Computed values

compound  symmetry  system  method  remark  result  expt.
barium titanium tin oxide Ba2TiSnO6  #123  +0.75% (001) biaxial strain  LDA  -  strain energy per atom 1.671 meV atom⁻¹; average in-plane stress (tensile positive) 2.700 GPa  -
indium nitride InN  #187  -  rSCAN  -  theoretical energy gap 0.00 eV  InN (phase not stated): band gap 0.7 eV (typical value)
ordered Ba0.5Sr0.5TaO3  #38  +1.6% axial strain in the [100] direction  PET-MAD-S 1.6 (machine-learned potential)  -  V/N 13.4 Å3/atom  -
Ti-Ta-Al compound TiTaAl2  #156  +1.2% (0001) biaxial strain  PBE  -  strain energy per atom 3.468 meV atom⁻¹; average in-plane stress (tensile positive) 2.917 GPa  -
w-BN  P63mc  +2% biaxial strain in the (0001) plane  LDA  -  lowest zone-centre optic mode frequency (negative when imaginary) 473.1 cm-1; average high-frequency dielectric constant 4.604  unstrained BN (zincblende, F-43m): electronic permittivity 4.5
In2 P1 Te1  #74  under 2 GPa  LDA  -  electronic density of states near the Fermi level (within about 0.2 eV) 0.192 states/eV per atom  -
gallium indium nitride GaIn5N6  #156  -2.4% axial strain in the [0001] direction  GFN1-xTB (tight binding)  -  strain energy per atom 3.355 meV atom⁻¹; uniaxial stress σ (positive in tension) -2.638 GPa  -
bismuth tantalum selenide BiTaSe4  #187  +1.5% (0001) biaxial strain  PBE+D3(BJ)  -  V/N 24.5 Å3/atom  -
orthorhombic ZnSiN2  #33  under 5 GPa  r2SCAN  -  theoretical lowest direct band-gap energy E_dir 4.312 eV  -
S2 Se4 Zr3  -  ultrathin sheet  r2SCAN  doubtful  ionization energy 5.98 eV  -
C1 Hf2 N1  #12  R-3m ordering  revTPSS  doubtful: it includes the strain energy of another functional's geometry  ΔE relative to the C2/m configuration -6.821 meV atom⁻¹  -
Li2TiTeO6  Pmm2  -  CHGNet 0.3.0 (machine-learned potential)  -  lowest zone-centre optic mode frequency (negative when imaginary) 94.17 cm-1  -
ruthenium cobalt nickel germanide Ru2CoNiGe4  #166  -  PBE  -  theoretical energy gap 0.00 eV  -
Sn4Ge4Se7Te  Pm  +3% uniaxial strain along [100]  rVV10  -  longest Te–neighbour distance in the first coordination sphere 3.495 Å; average lateral strain -0.915 %  -
barium indium oxide Ba3In2O6  #139  -2.4% (100) biaxial strain  LDA  -  electron effective mass m* 0.31 m0  -
TiNbWN3  P3m1  -  revTPSS  -  electronic density of states near the Fermi level (within about 0.2 eV) 0.421 states/eV per atom  -
ordered Sn0.5Ge0.5S0.25Se0.75  #6  -1% (001) biaxial strain  r2SCAN+rVV10  -  cell length a 4.526 Å; cell parameter along the b axis 3.874 Å; c lattice constant 11.22 Å; crystallographic density Dx 5.502 g/cm3; mean distance to the closest neighbouring atom 2.577 Å; minimum first-shell distance around Se 2.572 Å  -
bismuth antimonide Bi3Sb  #6  +0.75% axial strain in the [001] direction  MACE-MPA-0 (machine-learned potential)  -  V/N 36.1 Å3/atom  -
Re1 S1 Te1  #187  -  r2SCAN  -  electronic density of states near the Fermi level (within about 0.2 eV) 0.818 states/eV per atom  -
lanthanum iron silicide LaFe3Si2  #191  -2.4% (0001) biaxial strain  PBE  -  electronic density of states near the Fermi level (within about 0.4 eV) 0.850 states/eV per atom; maximum local spin moment 1.581 μB; average in-plane stress (tensile positive) -6.197 GPa  -
rutile (TiO2)  -  -  Buckingham (force field)  -  total energy with respect to the Pnma structure -344.0 meV atom⁻¹  -
As1 Ga1 P2 Sb2  #156  -  PBE+D3(BJ)  -  formation energy from the elements 0.17 eV atom⁻¹  -
Ca1 Ge2 Mn1 O7  #40  -  PBE+U  -  formation energy from the elements -2.11 eV atom⁻¹  -
gallium aluminum nitride Ga2AlN3  #156  -2.4% axial strain in the [11-20] direction  LDA  -  direction-averaged hole mass mh (harmonic mean) 0.629 m0; strain energy per atom 6.353 meV atom⁻¹; uniaxial stress σ (positive in tension) -7.891 GPa  -